Computed values

Crystal	System	Functional	Remark	Shortest molybdenum–oxygen distance, from the molecule to an inhibitor [angstrom]	Precursor Mo height above the top non-hydrogen atom of the undisturbed layer [angstrom]	Bader net charge of the adsorbate [e]
amorphous WO<sub>3</sub> with 4.1 OH/nm² (model of the native oxide on W)	MoCl5 adsorbed on a full inhibitor layer of trimethoxy(propyl)silane (bound by Si(nPr)(OMe)3 + H* → SiC5H13O2* + CH4O; 2.0 per nm²), less one molecule per cell,, 1.46 nm² cell	r2SCAN+rVV10	one patch of a glass that a learned potential made	2.28	-0.4	-0.09
clean platinum (111) surface	MoO2Cl2 adsorbed on a full inhibitor layer of butanal (bound by butanal → C4H7O* + ½ H2; 5.4 per nm²), less one molecule per cell,, 1.67 nm² cell	r2SCAN+rVV10	it binds more strongly between the inhibitors; the reference layer relaxed to a lower form	2.16	-1.0	-0.15
amorphous SiO2 with 4.1 OH per nm²	MoCl5 adsorbed on a full inhibitor layer of benzoic acid (bound by PhCOOH + OH* → C7H5O2* + H2O; 3.4 per nm²), less one molecule per cell,, 1.45 nm² cell	r2SCAN+rVV10	one patch of a glass that a learned potential made; the slab has a lower form	2.17	-1.8	-0.08